Calculated properties

Formula; Space group; Case; Theory; Remark; Result
free-standing (001) slab of monoclinic (P21/c) ZrO2 with 6 cation layers; -; 2×1 cell, bare, 1 Si_Zr per 54 Å² cell, dopants in the outermost cation layer; r2SCAN on r2SCAN+rVV10 geometries; "the same calculation in r2SCAN+rVV10 missed its lab check; the doped film is only metastable with the dopants in the middle"; Si segregation energy relative to the slab centre (negative if favourable) -1.931 eV per Si
gaseous SnH3(NCO); -; name: trihydrido(isocyanato)tin; G0W0@ωB97X-D3(BJ)//ωB97X-D3(BJ); -; binding energy of occupied level 1 counted down from the HOMO, degenerate levels counted once 10.9 eV
beta-Ga2O3; C2/m; Be on Ga's site, charge +1, spin 1, on the Ga site with 4 O at a mean 1.84 Å, about C1 symmetry, nucleus: O with 1 Be at 1.73 Å and 2 Ga at 1.93 to 2.13 Å, 2.67 Å from the atom with the most spin; r2SCAN on HSE06 geometries; a lower, rearranged state exists; "CQ(¹⁷O) -8.10 MHz; local spin population from Voronoi analysis 0.659 electrons"
amorphous oxide of In and Zn in the atomic ratio 1:3; -; "In atom (bonded to 5 O; to 6 O without the defect; 3.35 Å from the defect) at an O vacancy holding two H (charge +2; as one H on metal and a hydroxyl; the missing O was bonded to 1 In and 3 Zn; nearest metals In at 1.9 Å, Zn at 2.2 Å, Zn at 2.2 Å, Zn at 2.3 Å and In at 3.3 Å)"; LAK on r2SCAN geometries; "such values missed their lab check, which had only other elements; a learned potential made the glass"; indium-115 quadrupolar coupling C_Q 116 MHz
low quartz (SiO2); -; P_Si–Sn_Si complex, defect charge 0, electron spin 1/2, point symmetry ~C1; HSE06; -; "spin population summed over all O atoms 0.51 electrons; spin population summed over all P atoms 0.01 electrons; spin population summed over all Si atoms 0.01 electrons; spin population summed over all Sn atoms 0.48 electrons"
near-interface Si_Hf in an a-HfO2/a-In3GaZn2O8 stack; -; 1.5 Å into the amorphous HfO2 from interface 1, at a site bonded to 6 O, Fermi level at the VBM of amorphous In3GaZn2O8, against Si and hcp Hf; HISS; "one site in one model; a hybrid's energy for a metal is a doubtful reference; not checked against measurements"; formation energy for a defect charge of 0 3.99 eV
an adlayer of CH3O on Ir(100); -; 1.19 nm² cell; RPBE//rev-vdW-DF2; a forced packing, past saturation; average formation energy ΔE_form per adsorbed species at 10.9 adsorbates/nm², with gaseous CH4, H2O and H2 as references 2.49 eV
4H-SiC; -; Ga_Si–Vac_C complex, global-minimum configuration found for each charge state; DD-r2SCAN; not checked against measurements; "lowest eigenvalue of the elastic dipole tensor in charge state -1, with the Fermi level at the VBM (positive for lattice expansion) -7.4 eV; intermediate principal component of the defect elastic dipole in charge state -1, Fermi energy at the valence-band maximum, positive for a defect that expands the host -3.2 eV; most positive principal value of the elastic dipole tensor for charge state -1, Fermi level pinned at the VBM (positive for an expansive defect) 17.4 eV"
CH3CH2CH2* → CH3CH2CH* + H* on the Si-terminated Mo5Si3(110) surface; -; -; rev-vdW-DF2; "this method missed its lab check; the barrier may be too low, as DFT didn't follow the whole path"; reaction barrier measured from the adsorbed reactant 0.77 eV
Al(CH3CH(CH2)CH3)3F* + IrF5* → Al(CH3CH(CH2)CH3)2F* + Ir(CH3CH(CH2)CH3)F5* on the Al/Ir-terminated IrAl(110) surface; -; -; harmonic transition-state theory on optB88-vdW//rev-vdW-DF2; "the same calculation in rev-vdW-DF2 missed its lab check on barriers; a bond is so stretched that an adsorbate may be little more than its pieces; the barrier may be far too high, as the path may not begin at the reactant's lowest pose; the path may not begin at the reactant's pose; only an estimate, as no saddle converged"; "log10 of the forward rate constant in site⁻¹ s⁻¹ at 200 °C and unit coverages 2.0; log10 of the forward rate constant in site⁻¹ s⁻¹ at 300 °C and unit coverages 3.8; log10 of the forward rate constant in site⁻¹ s⁻¹ at 400 °C and unit coverages 5.1; log₁₀(k_−1/s⁻¹), reverse step, per site with θ = 1 for each reacting adsorbate, T = 300 °C -1.2"
first intermediate in the aqueous cleavage of the Si-N bond of SiF3-NHSiH3 (a cluster model of silicon nitride) by F⁻; -; "2 further explicit waters, etchant at 1 mol/L, associative path; at this point: adduct"; B3LYP-D4/C-PCM; -; internuclear distance of the scissile Si–N bond to the leaving group 1.714 Å
gaseous CH2CHO; -; name: vinoxy radical; binary-encounter-Bethe (BEB) theory on G0W0 levels//ωB97X-D3(BJ); not checked against measurements; "electron-impact total ionization cross section (TICS) at 100 eV 6.30 Å²; electron-impact total ionization cross section (TICS) at 200 eV 5.20 Å²; electron-impact total ionization cross section (TICS) at 500 eV 3.15 Å²; electron-impact total ionization cross section (TICS) at 1000 eV 1.93 Å²"
hydrogenated amorphous silicon carbide (SiC:H) with 42% H (modelled as Si40C44H60); -; reaction Si-H + CH3OH → Si-OCH3 + H2 of one molecule with one Si-H bond, at one 1.49 Å bond picked for a low transition state, with the attacked Si bonded to 1 H and 3 C, and the leaving H to 1 Si; r2SCAN+rVV10; "not checked against measurements; the glass is a bond-switching model"; relative energy ΔE of the reactant complex (free gas + empty glass = 0) -0.44 eV
diamond (C); -; B_C–O_C complex, charge 0, spin 1/2, about Cs symmetry, nucleus: O with 2 C at 1.48 Å and 1 B at 1.58 Å, part of the defect, 2.1 Å from the atom with the most spin; HSE06; -; local p-channel spin population (PAW-sphere projection) 0.058 electrons
amorphous oxide of Ga and Zn in the atomic ratio 1:5; -; "Zn atom (neighbours O at 1.90, 1.92, 1.96 and 2.38 Å; nearest metal Zn at 2.58 Å; 2.24 Å from the defect) at an O vacancy (charge +2; the missing O was bonded to 4 Zn; nearest metals Zn at 1.6 Å, Zn at 1.9 Å, Zn at 2.2 Å, Zn at 2.5 Å and Zn at 3.1 Å)"; HSE06 on r2SCAN geometries; "such values missed their lab check; a learned potential made the glass; includes a lasting rearrangement of the glass"; "C_Q(⁶⁷Zn) 44.1 MHz; η (EFG) 0.40"
monoclinic HfO2; -; Y_Hf–Zr_Hf complex, charge +1, spin 1, about C1 symmetry, nucleus: O with 3 Hf at 2.06 to 2.16 Å, 2.6 Å from the atom with the most spin; PBEsol on HSE06 geometries; -; "¹⁷O isotropic hyperfine coupling constant -5.58 MHz; ¹⁷O dipolar hyperfine coupling T (A∥ = a_iso + 2T) -9.53 MHz; CQ(¹⁷O) -1.71 MHz; local spin population from Voronoi analysis 0.123 electrons"